DFT (PBE) predicts that InSc2Y2N5 in I4/mmm, No. 139 has a lowest optical phonon at the zone centre (negative if imaginary) of 95.71 cm⁻¹.

PET-MAD-S 1.6 (machine-learned potential) predicts that ZnMgHF3 in Cmcm, No. 63 has a lowest optical phonon at the zone centre (negative if imaginary) of 90.51 cm⁻¹.

DFT (PBEsol) predicts that W2CSi in P-6m2, No. 187 has a lowest optical phonon at the zone centre (negative if imaginary) of 145.0 cm⁻¹.

DFT (PBEsol) gives Zn2HgCdS4 in Cm, No. 8 a lowest optical phonon at the zone centre (negative if imaginary) of 30.53 cm⁻¹.